Computed values

compound & symmetry & case & theory & result & expt. \\
\hline
orthorhombic Nd$_2$Cu$_2$O$_5$ (neodymium copper oxide) & Pbam & - & r²SCAN and HSE06 & static ε$_r$ 20 & - \\
Bi2Mo3O12 & C2/c & - & r2SCAN & static ε$_r$ 28 & Bi2Mo3O12 (P21/c): static permittivity = 19 (ceramic, at microwave frequency) \\
orthorhombic CuAsTe$_3$ & Cmc2$_1$ & at T = 300 K & r²SCAN+rVV10 & lattice contribution to the thermal conductivity parallel to a 1.4 W/m·K; lattice thermal conductivity κ$_l$ in the b direction 0.55 W/m·K; lattice thermal conductivity κ$_l$ in the c direction 0.62 W/m·K & - \\
tetragonal Ca$_4$BiAsO & I4mm & - & r2SCAN & ion-clamped dielectric constant 7.69; phonon contribution to the static permittivity 10.9; index of refraction 2.77; optical anisotropy Δn 0.093; optical reflectivity at photon energies below E$_g$ 0.221; electronic polarizability volume 28.7 Å³ per formula unit & - \\